Calculated properties

Q: What does HISS give for a neutral Pt antisite on the La site (next to 2 Pt and 2 Ru) in La8Ru3Pt2 (space group P-1) (supercell of 26 atoms)?
A: The density of states N(E) averaged over approximately EF ± 0.4 eV is 0.544 states/eV per atom.

Q: What does PBEsol give for substitutional Au on the Zn site (next to 4 Ag and 8 Zn) in Ag4Zn5 (space group I4/mmm) (1-in-15 replacement) (remark: doubtful)?
A: The density of states N(E) averaged over approximately EF ± 0.4 eV is 0.257 states/eV per atom.

Task: estimate the BEEF-vdW result for LaNi4Zn8 (space group C2/m).
Answer: density of states N(E) averaged over approximately EF ± 0.4 eV 0.583 states/eV per atom

Task: estimate the HISS result for LaCo3CuC (space group P6/mmm).
Answer: density of states N(E) averaged over approximately EF ± 0.4 eV 0.312 states/eV per atom